Simulation summary

| Formula | Symmetry | System | Functional | Result |
|---|---|---|---|---|
| Ta3FeRh2 | P4/mmm | fixed Hf3FeRh2 cell | OFR2 | total magnetic moment per atom 0.23 μ_B/atom |
| indium(I) tetrafluoroborate | I-42m | - | DFT (r2SCAN) | hole conductivity effective mass (directional harmonic mean) 3.185 m_0 |